Calculated properties

formula, symmetry, case, functional, remark, result
tetragonal Ga1 Ni2 Si3(101) slab, P-4m2, sites: 2, "RPA, on RPBE's structures", -, E_ads(H) from the RPA -0.07 eV
RuPdGa2, Pmma, "(001) surface, sites: 2", "RPA, on RPBE's structures", -, E_ads(H) from the RPA -0.03 eV; RPA adsorption energy of CO -0.68 eV; ΔE_H* − ΔE_CO* at the RPA level 0.65 eV
orthorhombic Ge2 Ir1 Ni1(101) slab, Pmn21, sites: 1, "RPA, on RPBE's structures", -, E_ads(H) from the RPA -0.29 eV
rhombohedral Hf1 N2 Ti1(10-14) slab, R-3m, sites: 1, "RPA, on RPBE's structures", -, E_ads(H) from the RPA -0.28 eV
MoAlB MAB phase(010) slab, Cmcm, sites: 1, "RPA, on RPBE's structures", -, E_ads(H) from the RPA -0.68 eV
NbRh3Ga2, P21/m, "(001) surface, sites: 1", "RPA, on RPBE's structures", -, E_ads(H) from the RPA -0.14 eV
cubic Ir1 Si2(111) slab, Fm-3m, sites: 1, "RPA, on RPBE's structures", -, E_ads(H) from the RPA -0.34 eV
tetragonal Cu5 O1(001) slab, I4/mmm, sites: 1, "RPA, on RPBE's structures", -, E_ads(H) from the RPA -0.42 eV
tetragonal Si1 W1(001) slab, P4/nmm, sites: 1, "RPA, on RPBE's structures", -, E_ads(H) from the RPA -0.47 eV
hexagonal Ga1 Pt1(10-10) slab, P63/mmc, sites: 2, "RPA, on RPBE's structures", -, E_ads(H) from the RPA -0.12 eV; RPA adsorption energy of CO -0.13 eV; ΔE_H* − ΔE_CO* at the RPA level 0.01 eV
zinc blende BP(110) slab, -, sites: 1, "RPA, on RPBE's structures", -, E_ads(H) from the RPA -0.16 eV
ZrCu2As2, P-3m1, "(0001) surface, sites: 1", "RPA, on RPBE's structures", -, E_ads(H) from the RPA 0.55 eV; RPA adsorption energy of CO -0.27 eV; ΔE_H* − ΔE_CO* at the RPA level 0.82 eV
orthorhombic In3 Pd1(100) slab, Pnma, sites: 1, "RPA, on RPBE's structures", relaxed again to a volume 9% larger than its try's, E_ads(H) from the RPA 0.32 eV
cubic Ga2 Ir1 Ni1(110) slab, Fm-3m, sites: 1, "RPA, on RPBE's structures", -, E_ads(H) from the RPA -0.39 eV
tetragonal Cu1 Ni5 P4(001) slab, I-4m2, sites: 1, "RPA, on RPBE's structures", -, E_ads(H) from the RPA -0.46 eV; E_ads(S) from the RPA -0.42 eV; adsorption energy difference (H minus S) in the random phase approximation -0.03 eV
rhombohedral N3 Nb4 Pt2(0001) slab, R-3m, sites: 1, "RPA, on RPBE's structures", -, E_ads(H) from the RPA -0.11 eV; RPA adsorption energy of OH 0.34 eV; ΔE_H* − ΔE_OH* at the RPA level -0.45 eV
cubic Au1 Be2 Pd1(110) slab, Fm-3m, sites: 2, "RPA, on RPBE's structures", -, E_ads(H) from the RPA -0.16 eV; RPA adsorption energy of CO -0.61 eV; ΔE_H* − ΔE_CO* at the RPA level 0.44 eV
Heusler Ni2NbSn(110) slab, -, sites: 1, "RPA, on RPBE's structures", -, E_ads(H) from the RPA -0.76 eV
tetragonal Cu1 Pt1 Zn2(112) slab, I4/mmm, sites: 1, "RPA, on RPBE's structures", -, E_ads(H) from the RPA -0.19 eV
rhombohedral Cr1 N2 Ti1(10-14) slab, R-3m, sites: 1, "RPA, on RPBE's structures", -, E_ads(H) from the RPA 0.15 eV; RPA adsorption energy of OH -0.72 eV; ΔE_H* − ΔE_OH* at the RPA level 0.87 eV
orthorhombic Pd1 Ru1 Sc2(001) slab, Pmma, sites: 2, "RPA, on RPBE's structures", -, E_ads(H) from the RPA -0.58 eV; RPA adsorption energy of CO -0.88 eV; ΔE_H* − ΔE_CO* at the RPA level 0.30 eV
Co3Pd, P63/mmc, (0001) surface, "RPA, on RPBE's structures", -, E_ads(H) from the RPA -0.40 eV
cubic Nb1 O1(100) slab, Pm-3m, sites: 1, "RPA, on RPBE's structures", -, E_ads(H) from the RPA -0.60 eV
tetragonal Ni1 Pt3 Zn4(114) slab, I4/mmm, -, "RPA, on RPBE's structures", -, E_ads(H) from the RPA -0.46 eV
L12 Ni3Pt(111) slab, -, -, "RPA, on RPBE's structures", -, E_ads(H) from the RPA -0.45 eV
orthorhombic Bi1 Pt2 Sn1(001) slab, Pmmn, sites: 1, "RPA, on RPBE's structures", -, E_ads(H) from the RPA -0.08 eV
ScVTe2, P-3m1, "(11-20) surface, sites: 1", "RPA, on RPBE's structures", -, E_ads(H) from the RPA -0.88 eV
orthorhombic Cd1 Pb1 Pd1 Pt1(010) slab, Cmcm, sites: 1, "RPA, on RPBE's structures", -, E_ads(H) from the RPA -0.37 eV; E_ads(S) from the RPA -0.59 eV; adsorption energy difference (H minus S) in the random phase approximation 0.22 eV
rhombohedral Cu5 Gd1 In1(0001) slab, R-3m, sites: 1, "RPA, on RPBE's structures", -, E_ads(H) from the RPA -0.45 eV; RPA adsorption energy of CO -0.98 eV; ΔE_H* − ΔE_CO* at the RPA level 0.54 eV
Mg3Pd4Sb, Im-3m, "(110) surface, sites: 2", "RPA, on RPBE's structures", -, E_ads(H) from the RPA -0.26 eV; RPA adsorption energy of CO -0.74 eV; ΔE_H* − ΔE_CO* at the RPA level 0.47 eV
tetragonal In3 Ni1(001) slab, P42/mnm, sites: 1, "RPA, on RPBE's structures", relaxed again to a volume 8% larger than its try's, E_ads(H) from the RPA 0.09 eV
NiIrSn2, Pnnm, "(011) surface, sites: 1", "RPA, on RPBE's structures", -, E_ads(H) from the RPA -0.65 eV